Simulation summary

crystal & space group & method & remark & result \\
\hline
Sb2TeSe5 & Cmcm & Meep, on r2SCAN+D4 & - & wire-grid polarizer extinction ratio at 365 nm 25.4 dB; pass-axis transmittance of the wire grid at 365 nm 65 % \\
TaTiN & P3m1 & the bands' velocities (r2SCAN, with PBEsol's spin-orbit correction) & - & Drude plasma frequency from r2SCAN, SOC-corrected where applicable 3.21 eV \\
LaCuSe2 & P21/c & DFT (r2SCAN) & - & ΔH$_f$ -1.54 eV/atom \\
Al$_2$SbAs & I$\bar{4}$2d & r2SCAN+rVV10 & - & κ$_{lat}$ along the a axis at room temperature from the phonon Boltzmann equation in r2SCAN 42.50 W/(m·K); κ$_L$ along b at room temperature (r2SCAN, phonon BTE) 42.50 W/(m·K); lattice thermal conductivity along the c axis at room temperature (BTE, r2SCAN) 39.38 W/(m·K); phonon MFP at 50% of cumulative κ$_L$ at room temperature from the Boltzmann transport equation with r2SCAN 407.3 nm; isotope-pure κ$_{ph}$ at room temperature, averaged over directions (BTE, r2SCAN) 42.31 W/(m·K); four-phonon scattering fraction for heat-carrying modes at room temperature from the Boltzmann transport equation with r2SCAN 15.1 % \\
Na2Mn3O7 & P-1 & DFT (r2SCAN) & - & calculated E$_g$ 2.03 eV \\
Ga$_2$CoY & Cmmm & DFT (r2SCAN) & - & total solar absorptance of a smooth, flat surface 42 %; luminous transmittance in daylight (10 nm film) 34 %; plasmonic figure of merit −ε′/ε″ at 633 nm 0.36; reflectance at 633 nm 59 %; average interband ε$_2$ from 800 to 2500 nm 47.5; ⟨σ$_{abs}$⟩/V over the 700–1350 nm band for a small sphere in H₂O 4.5 μm² per μm³ \\
CsRb$_2$HoP$_2$O$_8$ & P$\bar{3}$m1 & r2SCAN, of the electrons alone, at long wavelengths & - & n$_{max}$ − n$_{min}$ 0.031; refractive index n 1.651 \\
Ruddlesden–Popper Nb$_2$SrLi$_2$O$_7$ & Cmcm & DFT (r2SCAN) & - & ion-clamped dielectric constant (r²SCAN) 4.72 \\
Na$_2$Sb$_4$O$_{11}$ & R$\bar{3}$c & hybrid DFT (HSE06) & without LO-TO splitting & top zone-centre optical mode 849 cm^-1 \\
A-site-ordered perovskite Mn$_4$Cu$_3$YbO$_{12}$ & - & r2SCAN+U & - & crystal density 6.76 g cm⁻³; decomposition energy ΔE$_d$ (compound minus competing phases) 14 meV per atom; total density of states (TDOS) at E$_F$ 0.31 per eV per atom \\
MnNaRb$_2$F$_6$ & I4/mmm & r2SCAN+U & - & bulk modulus B$_0$ 47 GPa \\
CoMn$_3$Si$_4$ & R3 & DFT (r2SCAN) & - & total magnetic moment per atom 0.78 Bohr magnetons per atom \\